First-principles data

| Formula | Space group | Theory | Remark | Result |
|---|---|---|---|---|
| TcTe7S4O28 | P1 | r2SCAN+rVV10 | the magnetic order is undecided | net magnetic moment μ 0.07 μ_B/atom |
| Sc$_{3}$ZnC | Pm$\bar{3}$m, no. 221 | r²SCAN | - | shear modulus μ 74 GPa; Young's modulus (Y) 178 GPa |
| Ti$_{2}$BC | C2/m, no. 12 | r²SCAN | - | mass per unit volume 4.58 g/cm^3; E$_{hull}$ (compound itself excluded from the hull) 12 meV per atom; cohesive energy E$_{c}$ 6.76 eV per atom; Fermi-level density of states 0.28 per eV per atom |
| Ba2AcZr3AsO8 | P4mm | r²SCAN | - | formation energy from the elements -3.31 eV per atom |